{"compound": "NiAl (CsCl prototype), Σ5 (210)[001] symmetric tilt GB, Cu on Ni site", "system": "one segregated atom for every 0.73 nm² of boundary", "method": "RPBE", "remark": "not checked against measurements", "Δ(2γ_int) per solute atom in the Rice-Wang model, solute at its most stable site on either fracture surface (negative = embrittling) [eV]": -0.46}
{"compound": "Ta at the Σ9 (221)[1-10] symmetric tilt grain boundary in fcc Rh", "system": "one solute atom per 0.87 nm²", "method": "RPBE", "remark": "only its sign in r2SCAN was checked against measurements", "Δ(2γ_int) per solute atom in the Rice-Wang model, solute at its most stable site on either fracture surface (negative = embrittling) [eV]": -0.23}